Computed values

compound  symmetry  functional  calculated electronic band gap [eV]
Ga3AlP3N  Pm  PBE0-1/3  1.99